Calculated properties

Compound	System	Theory	Remark	Initial-state part of the Co 2p3/2 shift (relative to Co bonded to 5 C and Co in gaseous CCTBA, after adding the adsorbate-free surface's work function) [eV]
adsorbate-free Ir (111) facet	Co atom (in C11H10Co2O5; bonded to 5 C and Co) of the adsorbed product of the step CCTBA → CO* + C11H10Co2O5* (CCTBA dissociates at its Co-C bond), adsorption density 0.98 nm⁻²	r2SCAN ΔSCF on r2SCAN+rVV10 geometries	not checked against measurements; the product may have lower forms; less sure for a transition metal in a compound	0.53